r²SCAN predicts that As<sub>2</sub>IrSi<sub>3</sub> in P1 (for T = 600 K) has a median free path (heat carriers) of 68 nm, a median speed (heat carriers) of 3.0 km/s and a median lifetime (heat carriers) of 20 ps.